{"compound": "anatase-type SnO2", "method": "GGA-PBE", "directional harmonic mean hole mass ⟨1/mh*⟩⁻¹ [m₀]": 3.723}
{"compound": "PtK2C2", "space_group": "P-3m1", "system": "(11-20)-plane biaxial strain: +4.5%", "method": "optB88-vdW", "energy difference ΔE with respect to the unstrained lattice [meV/atom]": 46.86, "mean in-plane stress (negative in compression) [GPa]": 6.479}
{"compound": "FeNdO3", "space_group": "Pm-3m", "system": "under 5 GPa", "method": "LAK", "remark": "not the ground state", "magnetic moment [μB per atom]": 1.47}
{"compound": "La3Si2N3O4", "space_group": "Immm", "system": "(001)-plane biaxial strain: +2.25%", "method": "MACE-MPA-0 (machine-learned potential)", "energy difference ΔE with respect to the unstrained lattice [meV/atom]": 10.29, "mean in-plane stress (negative in compression) [GPa]": 5.691}
{"compound": "14H-SiC", "space_group": "P3m1", "system": "+3% biaxial strain in the (0001) plane", "experiment": "unstrained SiC (phase not stated): hole mass = 1 m_e", "method": "GFN1-xTB (tight binding)", "directional harmonic mean hole mass ⟨1/mh*⟩⁻¹ [m₀]": 0.763}
{"compound": "YCa", "space_group": "Pm-3m", "system": "ε = -3% along [110], all other strain components zero", "method": "GGA-PBE", "lowest Γ-point phonon frequency excluding acoustic modes (imaginary reported as negative) [cm⁻¹]": 170.5}
{"compound": "Cr2SeTe", "space_group": "Amm2", "system": "-2.25% biaxial strain in the (100) plane, other dimensions held", "method": "GGA-PBEsol", "mean NN distance [Å]": 2.589, "minimum first-shell coordination distance d_min of Cr [Å]": 2.544, "d_max from Cr to its first coordination shell [Å]": 2.740}
{"compound": "ordered CsI0.5Br0.5", "space_group": "Fm-3m", "system": "(001)-plane biaxial strain: +0.8%", "method": "GGA-PBE", "volume per atom [Å^3/atom]": 48.3}
{"compound": "TiTa2NbAl12", "space_group": "Pmmm", "system": "+4.5% shear strain between [010] and [001]", "method": "GGA-PBE", "electronic density of states near the Fermi level (within about 0.4 eV) [states/eV per atom]": 0.250, "energy difference ΔE with respect to the unstrained lattice [meV/atom]": 10.39, "τ [GPa]": 4.627}
{"compound": "Hf2SeSCl4", "space_group": "P4/mmm", "method": "rev-vdW-DF2", "volume per atom [Å^3/atom]": 30.9}
{"compound": "WMgSr2O6", "space_group": "Fm-3m", "method": "PET-OMat-S+D3(BJ) (machine-learned potential)", "volume per atom [Å^3/atom]": 12.6}
{"compound": "PbVCSn", "space_group": "P3m1", "method": "PET-OMat-S (machine-learned potential)", "volume per atom [Å^3/atom]": 21.4}
{"compound": "NiCo3B2", "space_group": "Fmm2", "method": "vdW-DF-cx", "magnetic moment [μB per atom]": 0.39}
{"compound": "Pd3Fe2Ge4O14", "space_group": "P321", "method": "PBE+U", "max. atomic spin moment ms [Bohr magnetons]": 4.140}
{"compound": "MoN", "space_group": "P63/mmc", "experiment": "MoN (hexagonal): density = 9.2 g/cm³ (298 K)", "method": "LDA", "lattice parameter along the a axis [Å]": 2.811, "c-axis length [Å]": 11.20, "mass density [g/cm3]": 9.534, "mean NN distance [Å]": 2.129}
{"compound": "Zr3NbO8", "space_group": "Pmm2", "method": "GGA-PBE", "volume per atom [Å^3/atom]": 11.5}
{"compound": "Cd2PH", "space_group": "P-6m2", "system": "under 6 GPa", "method": "HSE", "calculated Eg [eV]": 0.55}
{"compound": "GeSi8C", "space_group": "Imm2", "system": "+1.12% shear strain between [010] and [100]", "method": "PET-OMAD-S (machine-learned potential)", "energy difference ΔE with respect to the unstrained lattice [meV/atom]": 0.315, "τ [GPa]": 0.475}
{"compound": "Mn2Fe3Pt4Ni3", "space_group": "Amm2", "system": "+3% uniaxial strain along [001], other dimensions held", "method": "GGA-PBE", "magnetic moment [μB per atom]": 1.63}
{"compound": "Al2O3", "space_group": "Pnnm", "system": "under 8 GPa", "experiment": "Al2O3 (phase not stated) at ambient pressure: electronic permittivity = 3.1 (from n squared), refractive index = 1.76 (at 500 nm, bulk)", "method": "GGA-PBE", "lowest Γ-point phonon frequency excluding acoustic modes (imaginary reported as negative) [cm⁻¹]": 41.14, "average high-frequency dielectric constant": 2.824, "static refractive index n(0) averaged over directions": 1.681}
{"compound": "InP", "space_group": "R-3m", "method": "SevenNet-l3i5 (machine-learned potential)", "second-order elastic constant C44 [GPa]": 12.49}
{"compound": "GeSi2O6", "space_group": "C2", "system": "biaxially strained by +3% in the (001) plane, cell otherwise fixed", "method": "GGA-PBEsol", "remark": "doubtful", "directional harmonic mean hole mass ⟨1/mh*⟩⁻¹ [m₀]": 3.528}
{"compound": "ordered ZnS0.8Se0.2", "space_group": "I-4m2", "system": "(001)-plane biaxial strain: -2.4%", "method": "r²SCAN", "lattice parameter along the a axis [Å]": 3.758, "c-axis length [Å]": 27.95, "mass density [g/cm3]": 4.493, "mean NN distance [Å]": 2.333, "minimum first-shell coordination distance d_min of Se [Å]": 2.414, "d_max from Se to its first coordination shell [Å]": 2.414}
{"compound": "WCaBa2S6", "space_group": "I4/m", "method": "GW (G0W0 from PBEsol)", "calculated smallest direct gap [eV]": 0.986}